Calculated properties

## Fe3NiAs8 (space group P2/m)
GGA-PBE results
mean distance from As to its 3 nearest neighbours: 2.381 Å